DFT-r2SCAN run on MgNi2Sn4 in R-3m finished: lightness (L*) = 81, color coordinate a* = -3, CIELAB b* = 2, chroma C* = 4